Computed values

With r²SCAN, we obtain for Mo₂V₂S₅Te₃ in P3m1 a density of states within about 0.4 eV of the Fermi energy of 0.314 states/eV per atom, a degree of spin polarisation around EF of -2.03 % and a maximum site-projected spin moment of 1.150 Bohr magnetons.
Calculations on L12 Pt3In in Pm-3m with HSE12 yield a density of states within about 0.4 eV of the Fermi energy of 0.534 states/eV per atom.